Computed values

formula; symmetry; case; method; remark; result
HgZn7S8; Cm; neutral S vacancy (site 1 of 8), 32-atom cell, from the pure elements; HSE06; doubtful: it includes the strain energy of another functional's geometry; E_f 4.0 eV
HfNb2Zr3GeSi2; Amm2, orthorhombic; -; r²SCAN; -; mean Nb–neighbor distance (11 nearest neighbors) 3.020 angstrom
Bi2Sb2TeSe5; -; isolated sheet; PBEsol; -; conduction-band effective mass 0.11 mₑ
MgPbS2(11-20) slab; R-3m, rhombohedral; film thickness 5.8 Å; LDA; -; ionization potential (IP) 4.5 eV
Ti2TaWCo8Ni4; Fmm2; -; EAM (force field); -; bulk modulus K 174 GPa
Sr3Al2Hf3O12; R3, rhombohedral; neutral vacant aluminum site (site 1 of 2), 40-atom host supercell, chemical potentials taken from the elemental phases; HSE06; -; E_f 11.9 eV
CsRbTe3(110) slab; Cmc21, orthorhombic; film thickness 6.8 Å; HSE12; -; ionization potential (IP) 4.5 eV
Pb4SSeTe2; R-3m; As substituting for Se, 1 in 4; r²SCAN; doubtful; energy of substitution 1.7 eV
L12-ordered CoPt3; -; vanadium replacing cobalt, 1 out of 8; HSE06; -; "density of electronic states g(E) within roughly 0.4 eV on either side of the Fermi level 0.550 states/eV per atom; spin polarization near the Fermi level -1.42 %; cell spin magnetic moment 24.28 μB; largest local spin magnetic moment μ_spin 2.509 μB"
Y4ScAs5; I4/m, tetragonal; -; PET-OMat-S (machine-learned potential); -; bulk modulus K 74 GPa
Zr3In2Al; P4/mmm, tetragonal; zinc replacing aluminum, 1 out of 4; PBEsol; -; energy of substitution 0.4 eV
NbTe2; P-6m2, hexagonal; isolated sheet, layer count 3; r²SCAN; -; density of electronic states g(E) within roughly 0.2 eV on either side of the Fermi level 0.940 states/eV per atom